Compound & Space group & Method & Static Kurtz–Perry effective NLO coefficient dKP [pm/V] & Largest static nonlinear optical coefficient d for parallel polarisations [pm/V] \\
\hline
orthorhombic TiP2Se2S4 & Fdd2 & r²SCAN, static, by perturbation theory & 36.52 & 61.77 \\
NaNbO2(OH)2 & Pc & r²SCAN, static, by perturbation theory & 6.71 & 12.97 \\
In2Sb(PO4)3 & P63 & r²SCAN, static, by perturbation theory & 0.50 & 1.20 \\
trigonal KBe(CO3)F & P3 & r²SCAN, static, by perturbation theory & 0.78 & 1.12 \\